First-principles data

ordered Hf0.5Ti0.5Si (Pmc2_1), (0 1 0)-oriented surface, 5.1 Å slab
functional: r2SCAN+D3(BJ)-ATM+SOC
remark: doubtful: it includes the strain energy of another functional's geometry
γ_surf: 2.7 J m-2